r²SCAN+U gives Ba2GaWO6 (R-3m) an onset of opposite-spin states below the top of the valence band of 2.43 eV and a CBM offset between the two spin channels of 0.40 eV.